At the r²SCAN level, the point defect Ca_{La} (15-fold site) in La2SnZn5 (P21/m, #11) (on 1 of 8 sublattice sites) shows a lattice constant a of 4.519 Å, a lattice constant b of 9.109 Å, a lattice constant c of 8.629 Å, a mean distance from the doped site to its 15 nearest neighbours of 3.231 Å and a change in volume per atom of -0.753 %.
At the r2SCAN+D3(BJ) level, Pt4Se10Sn (P-3m1, #164) shows a lattice constant a of 3.745 Å and a lattice constant c of 27.19 Å.